Calculated properties

Calculations on the etch step PF3(g) → F (on 1 Ge) + PF2 (on 1 O) (PF3 breaking its P-F bond) on adsorbate-free rutile GeO2(110) (1.07 nm² surface cell) with RPBE//r²SCAN+rVV10 (remark: not checked against measurements; sensitive to the slab's thickness) yield an adsorption energy before reaction (negative if bound) of 0.23 eV and a reaction energy (from the separated reactants to the product) of -0.34 eV. With optB86b-vdW, we obtain for a bilayer of GaSe-type Ga2SSe (S-Ga-Ga-Se from the bottom) on GaSe-type Ga2SSe (Se-Ga-Ga-S from the bottom) midway between AbbA BaaB and AbbA CbbC stacking (sites lettered from the bottom, anions in capitals) (remark: not checked against measurements; sensitive to the choice of valence shells) an energy relative to AbbA BaaB stacking of 13.51 meV per unit cell and an interlayer spacing between the facing atomic planes of 3.213 Å. Calculations on N on O's site in hexagonal La2O3 in P-3m1 (net spin 1 μB at charge 0 and 0 μB at charge -1) with DD-r²SCAN (remark: such barriers missed their lab check, and real ones can be far lower) yield a classical capture barrier from the configuration-coordinate curves (electron capture at charge 0) of 1.38 eV and a Marcus capture barrier (electron capture at charge 0) of 1.41 eV. With harmonic transition-state theory on r²SCAN+rVV10//rev-vdW-DF2, we obtain for the reaction Sc(Me-amd)Cp2* → Sc(CH3NC(CH3)NCH2)Cp2* + H* on Al/Sc-terminated Al3Sc(111) precovered with 2.5 CH3CH(CH2)CH3 per nm² (2.03 nm² cell, Me-amd: N,N'-dimethylacetamidinate) (remark: the same calculation in rev-vdW-DF2 missed its lab check on clean surfaces' barriers; may be too fast, as any rise to the separated fragments isn't counted) a log10 of the forward rate constant in s⁻¹ (200 °C) of -0.8, a log10 of the forward rate constant in s⁻¹ (300 °C) of 1.6 and a log10 of the forward rate constant in s⁻¹ (400 °C) of 3.2. Calculations on a surface Ge atom (bonded to 2 Ge, and to C of the adsorbate; 0.6 Å below the adsorbate-free surface's top heavy atom) beside reacted CH2 (inserted into a surface Ge-Ge bond) on Ge(100)-p(2×2) (clean, buckled dimers) (adsorbed at an areal density of 0.78/nm²) with PBEsol ΔSCF on r²SCAN+rVV10 geometries (remark: a 3p hole stands in for the 3d one; other products may be lower; less sure, as electrons probably drifted into a level that the hole pulls down) yield a core-level Ge 3d5/2 binding energy (from the vacuum level of the adsorbate-free surface, calibrated to one measured line) of 34.08 eV and a core-level Ge 3d5/2 binding-energy shift (relative to the substrate's own line) of 0.26 eV. With r²SCAN on HSE06 geometries, we obtain for the V_{Ga}–Mn_{Ga} pair in gallium mononitride (charge -2, spin 3/2, about Cs symmetry, nucleus: Ga with 4 N at 1.92 to 1.96 Å, 3.17 Å from the atom with the most spin, mean of 2 alike) (remark: may be spin-contaminated) a quadrupole coupling eQVzz/h of ⁶⁹Ga of 14.5 MHz and a net spin on the atom (in its Voronoi cell) of 0.017 electrons. Calculations on TiCl4 adsorbed on Al-terminated γ-TiAl(110) precovered with 6.6 C2H5 per nm² (1.37 nm² cell) with optB88-vdW//rev-vdW-DF2 (remark: the same calculation in rev-vdW-DF2 missed its lab check on clean surfaces; the surface itself rearranges; the program warned about an electronic state; an adsorbed state may be short-lived; may include a further rebuilding of the surface) yield an adsorption energy (negative if bound) of -0.74 eV. Calculations on TiO2:Al (rutile, 2 Al_Ti + 1 V_O in 8 f.u.) (lowest arrangement found, (101) film strained 50% of the way to the lattice of MoO2, space group P1) with LDA (remark: not checked against measurements; the film keeps a shear from its dopants' order) yield a strain imposed on the film's plane through the basal lattice constant (positive if tensile) of 3.45 % and a strain imposed on the film's plane through lattice constant c (positive if tensile) of -2.89 %. With RPBE-D3(0) on r²SCAN+rVV10 geometries, we obtain for one H2 molecule on free-standing graphene with a four-atom hole (one C and its three neighbours) (remark: r2SCAN+rVV10 missed its lab check on the few such cases measured) an adsorption energy (in its physisorption well, negative if bound) of -0.058 eV. Calculations on a Co_{Li} center in ferroelectric lithium metatantalate with r2SCAN yield a Bader charge of the Co atom (defect charge +5) of 1.78 e, a Bader charge of the Co atom (defect charge +4) of 1.75 e, a Bader charge of the Co atom (defect charge +3) of 1.68 e, a Bader charge of the Co atom (defect charge +2) of 1.50 e, a Bader charge of the Co atom (defect charge +1) of 1.39 e and a Bader charge of the Co atom (defect charge 0) of 1.00 e. Calculations on an Ir_{Hf} center in monoclinic hafnium(IV) oxide (charge 0, spin 1/2, about C1 symmetry, nucleus: O with 1 Ir at 2.09 Å and 3 Hf at 2.17 to 2.29 Å, 2.09 Å from the atom with the most spin) with PBEsol on HSE06 geometries yield an isotropic ¹⁷O hyperfine coupling a of -10.6 MHz, an axial ¹⁷O hyperfine coupling b (A∥ = a + 2b) of -6.91 MHz, a quadrupole coupling eQVzz/h of ¹⁷O of -4.09 MHz and a net spin on the atom (in its Voronoi cell) of 0.043 electrons. With r²SCAN on r²SCAN+rVV10 geometries, we obtain for a surface Si atom (bonded to Si and 4 Ti, and to Hf of the adsorbate; level with the adsorbate-free surface's top heavy atom; one of 2 alike) beside reacted HfCp(NMe2)3 (split into C6H18HfN3 (on Si and Ti) and C5H5 (on Ti)) on bare C54-TiSi2(001) (coverage 0.64 per nm²) (remark: the thin slab distorts; the surface is metastable, as it has a lower form; other products may be lower) a Bader charge of Si (ground state) of -0.87 e and a Bader charge of Si (with the core hole, counting its charge) of -1.25 e. Calculations on the aqueous conversion of [RuO2(C4H4O6)(H2O)] (trigonal bipyramidal, triplet, ligand bound by 1 alcohol O and 1 carboxyl O, protonated at alcohol O and carboxyl O) to [RuO2(C4H4O6)(H2O)2] (octahedral, triplet, ligand bound by 1 alcohol O and 1 carboxyl O, protonated at alcohol O and carboxyl O) (balanced by liquid water; ligand, in any protonation state: L-tartrate) with LC-ωPBE-D3(BJ)/SMD//B3LYP-D4 with no outer waters (remark: not checked against measurements) yield a standard Gibbs energy change at 25 °C of 26.2 kJ/mol. Calculations on an O atom (neighbours Zn at 2.06 Å (which has 4 O), In at 2.17 Å (5 O), In at 2.22 Å (6 O), In at 2.33 Å (5 O); 2.49 Å from the defect) at an O vacancy (charge 0; the missing O was bonded to 3 In and 1 Zn; nearest metals In at 2.1 Å, Zn at 2.1 Å, In at 2.1 Å, In at 2.4 Å and In at 3.8 Å) in a-InZnO (In:Zn = 5:1) with r2SCAN (remark: such values missed their lab check; a learned potential made the glass; it may ionize in a larger cell) yield a quadrupole coupling C_Q of ¹⁷O of 4.25 MHz and a field-gradient asymmetry η of 0.19. With HSE06, we obtain for the V_{Be}–B_{Be} pair in wurtzite beryllium monoxide in P6_3mc, No. 186 (lowest-energy configuration for each charge state) (remark: not checked against measurements) a change in formation energy at a hydrostatic volume change of -1.5% (charge +1, Fermi level at the valence band top) of -7 meV, a change in formation energy at a hydrostatic volume change of +1.5% (charge +1, Fermi level at the valence band top) of -4 meV, a change in formation energy at -2% biaxial strain in the (001) plane (charge +1, Fermi level at the valence band top) of -17 meV, a change in formation energy at +2% biaxial strain in the (001) plane (charge +1, Fermi level at the valence band top) of 47 meV, a change in formation energy at -1% strain under uniaxial stress along [100] in the most favourable orientation (charge +1, Fermi level at the valence band top) of -30 meV and a change in formation energy at +1% strain under uniaxial stress along [100] in the most favourable orientation (charge +1, Fermi level at the valence band top) of -13 meV. Calculations on an O atom (bonded to 2 Ga and 1 Zn; to 3 Ga and 1 Zn without the defect; 2.78 Å from the defect) at an O vacancy holding one H (charge -1; as H on metal; the missing O was bonded to 1 In and 3 Ga; nearest metals Ga at 1.8 Å, Ga at 2.0 Å, In at 2.5 Å, Ga at 2.5 Å and Ga at 3.1 Å) in amorphous In-Ga-Zn oxide (In:Ga:Zn = 1:4:1) with r2SCAN (remark: such values missed their lab check; a learned potential made the glass; metals trap two of the electrons, and in HSE06 such forms are almost never as stable as charge +1) yield a quadrupole coupling C_Q of ¹⁷O of 4.23 MHz and a field-gradient asymmetry η of 0.65. Calculations on a Ca_{Al} center in cubic InAl3As4 in P-43m, No. 215 (ordered phase of the alloy) with DD-RSH-CAM (remark: a further charge may be stable; this method missed its lab check) yield a highest stable charge of 0.00 e and a lowest stable charge of -1 e. Calculations on cleavage through a sheet of O on Si sites in the (111) plane of cubic cobalt disilicide in Fm-3m, No. 225 (CaF2-type structure, O areal density 2.05 nm⁻² or 1 per 4 in-plane primitive cells, neutral supercell, cut between layers spaced 1.53 Å, Si outermost on both faces) with r2SCAN (remark: r2SCAN probably overstates the clean faces' magnetism) yield a rigid separation energy (rigidly separated, far apart) of 2.954 J/m². Calculations on the reaction of adsorbed Ir(CH2CHCH2)3 with adsorbed O to give adsorbed Ir(CH2CHCH2)2(CH2CCH2) and adsorbed OH on Ir(111) pre-covered with 7.4 O atoms per nm² (surface cell area 1.61 nm²) with rev-vdW-DF2 (remark: this method missed its lab check on clean surfaces' barriers; the barrier may be too low, as DFT didn't follow the whole path; it binds differently on the clean surface; the clean surface's cell may differ in width) yield an energy of the transition state less that on the clean surface, both relative to the gas of 0.21 eV. Calculations on cubic vanadium metal in Im-3m, No. 229 ([111] tensile deformation with full transverse and shear relaxation) with RPBE yield a true tensile stress (at 15% tensile strain) of 13.2 GPa, a true tensile stress (at 17.5% tensile strain) of 16.3 GPa, a true tensile stress (at 20% tensile strain) of 19.3 GPa, a true tensile stress (at 22.5% tensile strain) of 21.9 GPa and a true tensile stress (at 25% tensile strain) of 24.3 GPa. With HSE06 on r²SCAN geometries, we obtain for a Zn atom (bonded to 4 O; 2.48 Å from the defect) at interstitial H (charge -1; as a hydroxyl; nearest metals Zn at 2.5 Å, Zn at 2.6 Å, Zn at 2.7 Å, In at 2.9 Å and Zn at 3.2 Å) in a-InZnO (In:Zn = 1:1) (remark: such values missed their lab check; a learned potential made the glass; it may ionize in a larger cell; metals trap two of the electrons, and in HSE06 such forms are almost never as stable as charge +1) a quadrupole coupling C_Q of ⁶⁷Zn of -26.8 MHz. Calculations on the Ru/o-Hf0.5Zr0.5O2/Ru stack in short circuit ((111)-oriented Pca2_1 film, (0001)-oriented metal) (6 cation planes thick, ordered alloy, hcp Ru strained to fit the film, single domain, polarization counted from cubic fluorite, with Ga in place of all the outermost cations and 1/2 O removed for each outermost cation at its top interface, polarized away from the top interface, at the interface that the polarization points away from) with r²SCAN+rVV10 (remark: not checked against measurements; the film reconstructed here) yield an areal density of contacts from the film's O to the electrode's Ru of 15.5 per nm², a shortest length of contacts from the film's O to the electrode's Ru of 1.97 Å, a mean length of contacts from the film's O to the electrode's Ru of 2.06 Å, an areal density of contacts from the film's Ga to the electrode's Ru of 11.0 per nm², a shortest length of contacts from the film's Ga to the electrode's Ru of 2.53 Å and a mean length of contacts from the film's Ga to the electrode's Ru of 2.94 Å. With HSE06 ΔSCF, we obtain for an O atom (bonded to 2 Si at 1.61 to 1.63 Å with an angle of 151°; 3.6 Å from the defect's centre; 5.4 Å into the amorphous SiO2 from the interface) at interstitial H (charge +1; 3.3 Å into the amorphous SiO2 from the interface) in a stack of amorphous SiO2 with an amorphous Al2O3 overlayer (remark: atoms' shifts narrowly missed their lab check; one small model of the interface; includes this model's interface dipole) a core-level O 1s binding-energy shift (relative to the mean line inside the amorphous Al2O3 without the defect) of 1.23 eV. With DD-PBE0 on HSE06 geometries, we obtain for Ir on Si's site in beta-Si3N4 in P63/m (charge -1, spin 1, about Cs symmetry, nucleus: Si with 4 N at 1.66 to 1.76 Å, 2.98 Å from the atom with the most spin, mean of 2 alike) (remark: the ground state is unsure) a net spin on the atom (in its Voronoi cell) of 0.024 electrons. With PBE0-D3(BJ)//ωB97X-D3(BJ), we obtain for the gas-phase dissociative electron attachment e⁻ + SePhCl → SeCl + Ph⁻ (remark: not checked against measurements) a thermochemical threshold energy at 0 K of 2.15 eV. With transition-state theory with Eckart tunneling on ωB97M-V//ωB97X-D3(BJ), we obtain for the gas-phase protolysis Ti(N(CH3)2)3Cp + HCOOH → Ti(N(CH3)2)2(HCOO)Cp + HN(CH3)2 (remark: this method missed its lab check on rates; a lower saddle may exist; overstated, as the saddle lies below the reactants) a log10 of the rate constant in cm³ molecule⁻¹ s⁻¹ (100 °C, high-pressure limit) of -9.8, a log10 of the rate constant in cm³ molecule⁻¹ s⁻¹ (200 °C, high-pressure limit) of -10.9, a log10 of the rate constant in cm³ molecule⁻¹ s⁻¹ (300 °C, high-pressure limit) of -11.9 and a log10 of the rate constant in cm³ molecule⁻¹ s⁻¹ (400 °C, high-pressure limit) of -12.5. With r²SCAN+rVV10, we obtain for the band of the antisymmetric Ru-C stretch of C bonded to two C and four Ru (mixed with the antisymmetric Ru-C stretch of CH bonded to two C and two Ru; one mode per cell) at the reacting site after the step RuCp2 → C10H9Ru* + H* (RuCp2 dissociates at a C-H bond of a ring) on clean Ru(0001) (cell area 1.0 nm²) (remark: not checked against measurements; the product may have lower forms) an infrared intensity (per cell, field normal to the surface) of 2.5 km/mol. Calculations on the aqueous reaction of [In(OH)3-NH2]⁻, a cluster representing InN in basic solution, with HF2⁻ to cleave the In-N bond (3 additional explicit waters, etchant concentration 1 mol L⁻¹, via initial coordination of the entering ligand to the metal, not the lowest route located) with ωB97M-V/C-PCM//B3LYP-D4 (remark: this method missed its lab check; continuum solvation is poor at so high a charge; the metal has fewer neighbors than in many solids, so may react far more easily than its film; the metal may hold too few waters; ωB97M-V's barriers on metals are below measured ones) yield a Gibbs energy barrier at 25 °C (largest rise from the reactants or any minimum reached first) of 31.7 kJ/mol. With LAK on r²SCAN geometries, we obtain for an O atom (bonded to 4 Ga; 3.94 Å from the defect) at an O vacancy holding two H (charge +2; as one H on metal and a hydroxyl; the missing O was bonded to 3 Ga; nearest metals Ga at 1.8 Å, Ga at 2.1 Å, Ga at 2.1 Å, Ga at 3.1 Å and Ga at 3.6 Å) in a-InGaO (In:Ga = 1:5) (remark: such values missed their lab check; a learned potential made the glass) a quadrupole coupling C_Q of ¹⁷O of -3.09 MHz. Calculations on the acid hydrolysis of the Si–Cl bond in Si(SiH3)3–Cl (a cluster model of halogen-etched silicon) by H3O⁺ in aqueous solution (with 2 extra explicit water molecules and 1 M etchant, via an associative route) with ωB97M-V/SMD//B3LYP-D4 (remark: this method missed its lab check; no saddle was found, so a constrained structure stands in for it; probably too high, as the hydronium must stay beside the bond) yield an electronic energy of the first transition state relative to the separated reactants (Si-O forms) of 11.9 kJ/mol and an electronic energy of the second transition state relative to the separated reactants (Si-Cl breaks and H transfer) of 37.0 kJ/mol. Calculations on gaseous TaCl2(OiPr)2 (name: dichlorodiisopropoxotantalum) with ωB97M-V//ωB97X-D3(BJ) (remark: not checked against measurements) yield an adiabatic electron affinity of 1.31 eV. Calculations on InAs (space group F-43m) doped with 5.6×10²⁰ cm⁻³ Cl occupying 3.12% of the As sublattice (periodic array of neutral dopants, at the undoped r2SCAN+rVV10 lattice, site symmetry mm2, no spin-orbit coupling) with HSE06 on r²SCAN geometries (remark: not checked against measurements; the host is distorted throughout the cell) yield a band velocity relative to the undoped band's (corrected for the array's band folding, conduction band, at the level that one electron per dopant would reach) of 0.84, a spectral weight kept by the unfolded band (conduction band, at the level that one electron per dopant would reach) of 77 %, a share of the band on Cl (conduction band, at the level that one electron per dopant would reach) of 0.4 % and a share of the band on the replaced atom before doping (conduction band, at the level that one electron per dopant would reach) of 1.1 %.